Computed values

r2SCAN meta-GGA gives a (011) slab of BaAg2Te2 in Pnma a γ_surf of 0.42 J/m^2. r2SCAN meta-GGA gives the (310) surface of MoCr3 in Cmcm a γ_surf of 2.86 J/m^2. r2SCAN meta-GGA gives a (10-14) slab of ScAl(BO3)2 in R-3 a γ_surf of 0.98 J/m^2. r2SCAN meta-GGA gives the (001) surface of LiHf3N4 in I4/mmm a γ_surf of 1.48 J/m^2. r2SCAN meta-GGA gives a (30-31) slab of SrPd3Zn2 in P6/mmm a γ_surf of 1.23 J/m^2. r²SCAN+rVV10 gives a (001) slab of ErUPt6 in P4/mmm a γ_surf of 2.26 J/m^2. r2SCAN meta-GGA predicts that a (310) slab of cubic perovskite RbPaO3 has a γ_surf of 1.03 J/m^2. r2SCAN meta-GGA gives a (01-18) slab of Ag6Au7 in R-3m a γ_surf of 0.86 J/m^2.